Simulation summary

When Sc6MgRu5 (Immm) is calculated with r2SCAN, the atomic volume is 17 Å^3/atom.
When Mn2TeO6 (P4_2/mnm) is calculated with HSE06, the atomic volume is 11 Å^3/atom.
When Zr4GaN2 (Cmcm) (compare: mixture) is calculated with LDA, the calculated LDA band gap is 0.00 eV.
We ran HSE06 on CsLaCdS3 (Cmcm) and found that its calculated minimum direct band gap is 3.61 eV, its calculated energy gap including spin-orbit interaction is 3.57 eV, its volumetric mass density is 4.18 g/cm³ and its E_hull (compound itself excluded from the hull) is 2 meV per atom.
We ran r2SCAN on CaCoAsH (P4/nmm) and found that its maximum atomic magnetic moment μ_max is 0.94 Bohr magnetons, its saturation magnetisation μ_0M_s is 0.00 T, its absolute value of the spin polarization at EF is 0.00 % and its energy of the lowest non-ferromagnetic order relative to the ferromagnetic state is -4 meV per magnetic atom.
When BaLa7Mg5Nb3O24 (P1) is calculated with HSE06, the atomic volume is 13 Å^3/atom.
We ran the study of doping limits (r2SCAN+rVV10, against HSE06's band edges) on AgZnInTe3 (Cm) and found that its n-type Fermi-level pinning position below the conduction band edge is 0.35 eV and its p-type Fermi-level pinning energy above the valence-band maximum is -0.04 eV.
When Mn7InN2 (Fm-3m) is calculated with r2SCAN, the formation energy from the elements is -0.3 eV per atom.
We ran derived from a search for surface states (r2SCAN+rVV10) on YAg3Te3 (R-3) (remark: may differ on a face or cut of like energy; a learned potential puts a cut that couldn't be used 0.06 J/m² lower) and found that its fraction of the bulk semilocal band gap retained at the surface is 100 %.
We ran r2SCAN on the (001) surface plane of ThGeTe (I4/mmm) (remark: on (001), N next to Th, H to Te) and found that its dissociation barrier of adsorbed NH3 (r2SCAN) is 2.34 eV, its Ea(NH3(g) dissociative adsorption, r2SCAN) is 1.55 eV, its r2SCAN dissociative adsorption energy of NH3 (adjacent fragments) is 1.33 eV and its transition-state (TS) energy for NH3 splitting at the r2SCAN level is 1.547 eV.
We ran r2SCAN on 1T-zirconium(IV) telluride (P-3m1) and found that its atomic volume is 33 Å^3/atom.
When a substitutional Rh impurity at the vanadium site (Rh_V) in magnesium orthovanadate (Cmce) is calculated with r2SCAN, against HSE06's band edges, the donor transition level below the conduction band minimum is 3.36 eV, the acceptor ionization energy ΔEA from the valence band edge is 3.49 eV, the deepest defect transition level, from the nearer of the VBM and CBM is 1.60 eV, the defect-related photoluminescence (PL) peak energy is 2.58 eV and the classical capture barrier is 2.14 eV.